DFT results

HISS predicts that an O vacancy near the interface of SiO2 on the ±c polar faces of 4H-SiC (C-face (000-1) 4H-SiC/a-SiO2 interface 2, site 4.3 Å into the SiO2, bonded to 2 Si) (remark: one site in one model; shallow levels aren't counted) has a stable charge across the gap of 4H-SiC of 0.00 e.